According to PBEsol, neutral Nb on the Pt site (NbPt) in A15 Nb3Pt (Pm-3n) (supercell of 32 atoms, under niobium-rich conditions) has an energy of formation of -0.3 eV.